Computed values

1. NaVO2 (space group R-3m): r2SCAN+U calculated band gap 1.00 eV
2. Cs<sub>3</sub>RbBr<sub>4</sub> (space group Im-3m): HSEsol calculated band gap 5.37 eV